With DFT (r2SCAN), we obtain for the (10$\bar{1}$0) facet of niobium nitride Nb$_2$N$_3$ [P$\bar{3}$m1, trigonal] (5.2 Å slab) a work function of 3.85 eV.